DFT results

Crystal & Space group & Functional & Magnetization M [μB/atom] \\
\hline
rhombohedral MoMg$_{3}$O$_{6}$ & R-3 & HSEsol & 0.00 \\